Formula	Space group	Case	Functional	Remark	Result	measured
La5P4As	Immm	(010) surface, 12.0 Å film	DFT (r2SCAN)	-	mean nearest-neighbor separation 2.974 Å; geometric slab thickness excluding atomic radii 9.238 Å; closest atom–atom distance 2.942 Å	-
GaAl4N5	I4/m	Hg substituting for Ga, 1 in 4	DFT (r2SCAN)	-	cell length a 6.533 Å; unit cell dimension c 4.091 Å; average distance from the dopant site to its 6 nearest neighbors 2.220 Å; relative change in mean atomic volume 3.062 %	-
Al₇Zn₂(10-10) slab	P-31m	8.5 Å film	DFT (PBEsol)	-	mean density of states in a window of roughly ±0.2 eV centred on EF 0.322 states/eV per atom	-
Ge2TeS3	C2	-	DFT (r2SCAN)	-	formation energy from the elements -0.30 eV/atom	-
Zn₂Sc	P6/mmm	neutral scandium vacancy, 36-atom cell, Sc-rich	MACE-MPA-0 (machine-learned potential)	-	formation energy E_f 2.34 eV	-
Pt₃Fe₂Mo	P4/mmm	-	PBEsol+SOC	-	net magnetic moment μ 1.08 μ_B/atom	-
AlGaPd₂Mg₄(11-20) slab	P-6m2	6.6 Å film	BEEF-vdW	doubtful: it includes the strain energy of another functional's geometry	γ_surf 1.01 J/m²	-
HgRhMg₅	C2/m	-	hybrid DFT (HSE06)	-	mean density of states in a window of roughly ±0.4 eV centred on EF 0.372 states/eV per atom	-
ZnScY₂	P4mm	-	DFT (LDA)	-	mean density of states in a window of roughly ±0.2 eV centred on EF 1.317 states/eV per atom; mean carrier speed at the Fermi energy 2.041 10⁵ m/s	-
Sn₄AgPt₃La₂	P-4m2	-	optB88-vdW	-	mean density of states in a window of roughly ±0.4 eV centred on EF 0.452 states/eV per atom	-
w-BN	P63mc	-	BEEF-vdW	-	calculated largest Eg near the Fermi energy 5.527 eV; calculated highest occupied to lowest unoccupied eigenvalue gap 5.527 eV	BN (hexagonal, P63/mmc): band gap 6.4 eV (approximate)
Al₂NiRu₂	I4mm	neutral nickel on the aluminum site (14-fold site), 25-atom cell, from the pure elements	DFT (LDA)	doubtful: it includes the strain energy of another functional's geometry	formation energy E_f 1.58 eV	-
CuKTe(11-20) slab	P6₃/mmc	11.0 Å film	DFT (PBEsol)	-	E_vac − E_CBM 2.63 eV	-
NiBa₄SbO₈	P2/m	lutetium replacing barium (site 2 of 2), 1 in 8	hybrid DFT (HSE06)	doubtful: it includes the strain energy of another functional's geometry	ΔE_sub -1.75 eV	-
Al₃AsSb₂	Pm	zinc replacing aluminum (site 4 of 6), 1 in 12	vdW-DF3-opt1	doubtful: it includes the strain energy of another functional's geometry	ΔE_sub 0.79 eV	-
CaAsSe3	P1	Si substituting for As (site 1 of 2), 1 in 6	DFT (r2SCAN)	-	total spin magnetic moment of the cell 0.999 Bohr magnetons; maximum local spin moment 0.196 Bohr magnetons	-
ruthenium triiodide	P-31m	cobalt replacing ruthenium, 1 in 6	rVV10	-	mean density of states in a window of roughly ±0.4 eV centred on EF 0.969 states/eV per atom; spin polarisation of the electronic states near the Fermi level -20.84 %; total spin magnetic moment of the cell 3.412 Bohr magnetons; maximum local spin moment 0.446 Bohr magnetons	-
Ga₂PdMn(1 1 0) slab	P4/mmm	7.9 Å film	DFT (PBEsol)	-	mean nearest-neighbor separation 2.580 Å; geometric slab thickness excluding atomic radii 6.209 Å; closest atom–atom distance 2.501 Å	-
TiWMo2Si8	P4/mmm	-	r2SCAN+rVV10	-	mean density of states in a window of roughly ±0.4 eV centred on EF 0.206 states/eV per atom	-
Al₂Ga₂N₃P	R3m	-	DFT (r2SCAN)	-	volume 12.8 Å3/atom	-
AuCo₂Sc₅	Fmmm	lithium replacing gold, 1 in 4	r2SCAN+rVV10	-	mean density of states in a window of roughly ±0.4 eV centred on EF 0.946 states/eV per atom	-
Au₆SrBa₂(10-10) slab	P6/mmm	7.1 Å film	WC	-	mean density of states in a window of roughly ±0.2 eV centred on EF 0.292 states/eV per atom	-
vanadium(II) oxide(11-20) slab	R-3m	9.2 Å film	DFT (r2SCAN)	doubtful	net magnetic moment μ 0.64 μ_B/atom	-
SnLaSe(1 0 0) slab	P4/nmm	16.7 Å film	DFT (LDA)	doubtful	mean density of states in a window of roughly ±0.2 eV centred on EF 0.442 states/eV per atom	-